Computed values

LaSnBi (Cmcm, no. 63), (130) face by DFT-r2SCAN => work function φ 3.73 eV
TlBi2F7 (P21/c, no. 14), (100) face by r2SCAN+rVV10 => surface energy γ 0.39 J m⁻²
Ba4Cd (I4/mmm, no. 139) by DFT-r2SCAN => volumetric mass density 3.96 g/cm³, atomisation energy per atom 2.00 eV per atom, N(EF) 0.78 per eV per atom
Ca3MnZr4F24 (Pm-3m) by DFT-r2SCAN (remark: the magnetic order is undecided) => maximum local moment m_max 4.35 Bohr magnetons, saturation magnetization 0.10 T